DFT results

1. monoclinic Y8IrAg2 intermetallic (C2/m): DFT-r2SCAN zz component of the Ir electric-field-gradient tensor in its principal axis system -12.9 ×10²¹ V/m², electric field gradient asymmetry η at the iridium nucleus 0.57, magnitude of e²qQ/h at the Ir site 255 MHz, highest ν_NQR(Ir) 134 MHz
2. trigonal PtBi2 (P31m): r2SCAN+rVV10 zz component of the Pt electric-field-gradient tensor in its principal axis system 1.78 ×10²¹ V/m², electric field gradient asymmetry η at the platinum nucleus 0.73
3. AuPI3 (P-1): r2SCAN+rVV10 zz component of the Au electric-field-gradient tensor in its principal axis system 19.4 ×10²¹ V/m², electric field gradient asymmetry η at the gold nucleus 0.44, magnitude of e²qQ/h at the Au site 256 MHz, highest ν_NQR(Au) 132 MHz
4. tetragonal Sr2Cu3AuGa4 intermetallic (P-4m2): DFT-r2SCAN zz component of the Au electric-field-gradient tensor in its principal axis system 4.69 ×10²¹ V/m², electric field gradient asymmetry η at the gold nucleus 0.00
5. monoclinic AuSCl5 (P2_1/c): r2SCAN+rVV10 zz component of the Au electric-field-gradient tensor in its principal axis system 8.85 ×10²¹ V/m², electric field gradient asymmetry η at the gold nucleus 0.80, magnitude of e²qQ/h at the Au site 117 MHz, highest ν_NQR(Au) 64.6 MHz
6. hexagonal SrNiPt intermetallic (P6_3/mmc): DFT-r2SCAN zz component of the Pt electric-field-gradient tensor in its principal axis system 5.08 ×10²¹ V/m², electric field gradient asymmetry η at the platinum nucleus 0.00
7. orthorhombic IrIn3F (iridium indium fluoride) (Cmmm): r2SCAN+rVV10 zz component of the Ir electric-field-gradient tensor in its principal axis system 8.42 ×10²¹ V/m², electric field gradient asymmetry η at the iridium nucleus 0.68, magnitude of e²qQ/h at the Ir site 166 MHz, highest ν_NQR(Ir) 89.3 MHz
8. monoclinic AuTe2Se (C2/m): r2SCAN+rVV10 zz component of the Au electric-field-gradient tensor in its principal axis system 13.8 ×10²¹ V/m², electric field gradient asymmetry η at the gold nucleus 0.51, magnitude of e²qQ/h at the Au site 183 MHz, highest ν_NQR(Au) 95.1 MHz
9. Mn4NiIrAl2 (P-4m2): DFT-r2SCAN zz component of the Ir electric-field-gradient tensor in its principal axis system -3.87 ×10²¹ V/m², electric field gradient asymmetry η at the iridium nucleus 0.00
10. tetragonal BaIr2Ga2B (barium iridium gallium boride) (P4/mmm): DFT-r2SCAN zz component of the Ir electric-field-gradient tensor in its principal axis system 20.8 ×10²¹ V/m², electric field gradient asymmetry η at the iridium nucleus 0.16
11. orthorhombic Pd3PtBi2 intermetallic (Immm): DFT-r2SCAN zz component of the Pt electric-field-gradient tensor in its principal axis system -12.7 ×10²¹ V/m², electric field gradient asymmetry η at the platinum nucleus 0.10
12. orthorhombic La5GeBi2 (Pbam): r2SCAN+rVV10 zz component of the Ge electric-field-gradient tensor in its principal axis system 6.33 ×10²¹ V/m², electric field gradient asymmetry η at the germanium nucleus 0.15, magnitude of e²qQ/h at the Ge site 30.0 MHz, highest ν_NQR(Ge) 4.99 MHz, zz component of the Bi electric-field-gradient tensor in its principal axis system -12.1 ×10²¹ V/m², electric field gradient asymmetry η at the bismuth nucleus 0.29
13. monoclinic CuAuTe2 (copper gold telluride) (C2/m): r2SCAN+rVV10 zz component of the Au electric-field-gradient tensor in its principal axis system -34.2 ×10²¹ V/m², electric field gradient asymmetry η at the gold nucleus 0.05
14. rhombohedral Pd2PtSn4 intermetallic (R-3m): DFT-r2SCAN zz component of the Pt electric-field-gradient tensor in its principal axis system -17.0 ×10²¹ V/m², electric field gradient asymmetry η at the platinum nucleus 0.00
15. monoclinic Na3Cd2OsO6 (sodium cadmium osmium oxide) (C2/m): DFT-r2SCAN zz component of the Os electric-field-gradient tensor in its principal axis system -4.45 ×10²¹ V/m², electric field gradient asymmetry η at the osmium nucleus 0.27, magnitude of e²qQ/h at the Os site 92.6 MHz, highest ν_NQR(Os) 46.9 MHz
16. orthorhombic CaAuIn4 intermetallic (Cmcm): DFT-r2SCAN zz component of the Au electric-field-gradient tensor in its principal axis system 3.52 ×10²¹ V/m², electric field gradient asymmetry η at the gold nucleus 0.22
17. monoclinic NaAuGeTe3 (P2_1/m): r2SCAN+rVV10 zz component of the Au electric-field-gradient tensor in its principal axis system 26.7 ×10²¹ V/m², electric field gradient asymmetry η at the gold nucleus 0.25
18. orthorhombic CaPtGe2 (calcium platinum germanide) (Immm): DFT-r2SCAN zz component of the Pt electric-field-gradient tensor in its principal axis system -16.3 ×10²¹ V/m², electric field gradient asymmetry η at the platinum nucleus 0.59
19. tetragonal HfNbIr2 intermetallic (P4/mmm): DFT-r2SCAN zz component of the Ir electric-field-gradient tensor in its principal axis system 1.88 ×10²¹ V/m², electric field gradient asymmetry η at the iridium nucleus 0.00, magnitude of e²qQ/h at the Ir site 37.2 MHz, highest ν_NQR(Ir) 18.6 MHz
20. tetragonal Nb2RhAu intermetallic (P4/mmm): DFT-r2SCAN zz component of the Nb electric-field-gradient tensor in its principal axis system 0.38 ×10²¹ V/m², electric field gradient asymmetry η at the niobium nucleus 0.24, magnitude of e²qQ/h at the Nb site 2.97 MHz, highest ν_NQR(Nb) 0.492 MHz
21. orthorhombic Hf3Pt2Si3 (hafnium platinum silicide) (Cmcm): DFT-r2SCAN zz component of the Pt electric-field-gradient tensor in its principal axis system 9.99 ×10²¹ V/m², electric field gradient asymmetry η at the platinum nucleus 0.99
22. hexagonal Sr2PtGa3 intermetallic (P-6m2): DFT-r2SCAN zz component of the Pt electric-field-gradient tensor in its principal axis system 15.9 ×10²¹ V/m², electric field gradient asymmetry η at the platinum nucleus 0.00
23. tetragonal ScMg2Au intermetallic (P4mm): DFT-r2SCAN zz component of the Au electric-field-gradient tensor in its principal axis system -9.29 ×10²¹ V/m², electric field gradient asymmetry η at the gold nucleus 0.00
24. tetragonal AuAlSe2 (gold aluminum selenide) (P4_2/m): r2SCAN+rVV10 zz component of the Au electric-field-gradient tensor in its principal axis system -49.0 ×10²¹ V/m², electric field gradient asymmetry η at the gold nucleus 0.19, magnitude of e²qQ/h at the Au site 648 MHz, highest ν_NQR(Au) 326 MHz